Computed values

monoclinic Hf₂ScCu₃Al₆ (C2/m, monoclinic); WC (remark: doubtful: it includes the strain energy of another functional's geometry); formation energy: -0.4 eV per atom